Simulation summary

Within r2SCAN+rVV10, Y7CaSi8Te24 (P312) is found to have a rigidity modulus of 12 GPa and a Young's modulus E of 31 GPa.